[r²SCAN] low-density a-InGaZnO4 (ρ = 5.53 g/cm³), In atom (neighbours O at 2.07, 2.08, 2.16 and 2.17 Å; nearest metal Zn at 3.09 Å; 1.92 Å from the defect) at an O vacancy (charge +1; the missing O was bonded to 2 In and 1 Ga; nearest metals Ga at 1.9 Å, In at 1.9 Å, In at 2.5 Å, Zn at 3.2 Å and In at 3.5 Å) (remark: not checked against measurements; a learned potential made the glass; this method's Ga and In couplings were 30 to 70% too small in two measured radicals; the isotropic part lacks core polarization; this form is never the stable one in HSE06): isotropic hyperfine parameter a for In-115 = 933 MHz, principal hyperfine parameter Aii of ¹¹⁵In (smallest in magnitude) = 877 MHz, principal hyperfine parameter Aii of ¹¹⁵In (second largest in magnitude) = 883 MHz, largest-magnitude principal value of the ¹¹⁵In hyperfine tensor = 1041 MHz